{"compound": "F6OsRb", "space_group": "R-3", "method": "SevenNet-0 (machine-learned potential)", "formation enthalpy [eV per atom]": -2.12}
{"compound": "K3LuO8V2", "space_group": "P-3m1", "method": "GGA-PBEsol", "formation enthalpy [eV per atom]": -2.61}
{"compound": "AlGaIn2P4", "space_group": "P-4m2", "method": "r2SCAN+rVV10", "remark": "doubtful: it includes the strain energy of another functional's geometry", "formation enthalpy [eV per atom]": -0.46}
{"compound": "C7Si2Ti3W2", "space_group": "R3m", "method": "r2SCAN+rVV10", "remark": "doubtful: it includes the strain energy of another functional's geometry", "formation enthalpy [eV per atom]": -0.03}
{"compound": "AgLaY", "space_group": "Cmcm", "method": "r²SCAN", "formation enthalpy [eV per atom]": -0.18}
{"compound": "As2BeP2Sn2Zn", "space_group": "P1", "method": "HSE", "formation enthalpy [eV per atom]": -0.26}
{"compound": "Al5Ni4Rh", "space_group": "P4/mmm", "method": "LAK", "formation enthalpy [eV per atom]": -0.71}
{"compound": "B2V2Zr", "space_group": "I4/mmm", "method": "RPA@r2SCAN", "remark": "doubtful: it includes the strain energy of another functional's geometry", "formation enthalpy [eV per atom]": -0.63}
{"compound": "AuTbY2Zn2", "space_group": "P-3m1", "method": "GGA-PBEsol", "formation enthalpy [eV per atom]": -0.51}
{"compound": "CdCsLiSe2", "space_group": "I-4m2", "method": "MACE-MPA-0+D3(BJ) (machine-learned potential)", "formation enthalpy [eV per atom]": -1.09}
{"compound": "Sn2Hg3Se2Te3", "space_group": "R3m", "method": "AM05", "remark": "doubtful: it includes the strain energy of another functional's geometry", "formation enthalpy [eV per atom]": -0.17}
{"compound": "Si2V2W", "space_group": "P4/mbm", "method": "GGA-PBEsol", "formation enthalpy [eV per atom]": -0.44}
{"compound": "CaLi2Rb2Se4Zn", "space_group": "C222", "method": "r2SCAN+D3(BJ)-ATM", "formation enthalpy [eV per atom]": -1.45}
{"compound": "Al2AsBi", "space_group": "C222", "method": "revTPSS", "formation enthalpy [eV per atom]": -0.11}
{"compound": "CdHg2Se2Te", "space_group": "Cmc2_1", "method": "r²SCAN", "formation enthalpy [eV per atom]": -0.37}
{"compound": "Hf2RhV3", "space_group": "R-3m", "method": "GGA-PBEsol", "formation enthalpy [eV per atom]": -0.35}
{"compound": "C2Nb3Sb2Ta", "space_group": "P3m1", "method": "PET-OMat-S (machine-learned potential)", "formation enthalpy [eV per atom]": -0.41}
{"compound": "Ag2AuMg3Pd6", "space_group": "C2/m", "method": "DFT-LDA", "remark": "doubtful: it includes the strain energy of another functional's geometry", "formation enthalpy [eV per atom]": -0.47}
{"compound": "Al3BaCu6Sr2", "space_group": "C2/m", "method": "r2SCAN+D3(BJ)-ATM", "formation enthalpy [eV per atom]": -0.22}
{"compound": "Bi2Ca5O2", "space_group": "P4/mmm", "method": "MACE-MPA-0 (machine-learned potential)", "formation enthalpy [eV per atom]": -1.84}
{"compound": "ordered Cd0.5Mg0.5O", "space_group": "P6_3/mmc", "method": "r²SCAN", "formation enthalpy [eV per atom]": -1.35}
{"compound": "CrPt10W", "space_group": "I4/mmm", "method": "MACE-MPA-0 (machine-learned potential)", "formation enthalpy [eV per atom]": -0.14}
{"compound": "As2Ga5PSb2", "space_group": "R3m", "method": "WC", "remark": "doubtful: it includes the strain energy of another functional's geometry", "formation enthalpy [eV per atom]": -0.21}
{"compound": "S2Se4Sn3", "space_group": "P-3m1", "method": "r2SCAN+rVV10", "formation enthalpy [eV per atom]": -0.48}